1. LiCuInGaO4 [P3m1]: MACE-MPA-0 (machine-learned potential) highest zone-centre vibration of the computed cell 836.2 cm⁻¹
2. ordered SnSe0.5S0.5 [P4/mmm]: LDA highest zone-centre vibration of the computed cell 108.8 cm⁻¹